DFT results

| formula | space group | method | smallest first-neighbour distance of antimony [angstrom] | distance from Sb to its farthest first-shell neighbor [angstrom] |
|---|---|---|---|---|
| TlSbF₆ | C2/m, monoclinic | GGA-PBEsol | 1.906 | 1.911 |
| In₃Ga₂P₄Sb | Cm, monoclinic | HSE | 2.614 | 2.800 |
| CaTlSbBr2Cl4 | C2 | r²SCAN | 2.662 | 2.822 |
| LiSeSbS | Pm, monoclinic | GGA-PBEsol | 2.387 | 2.387 |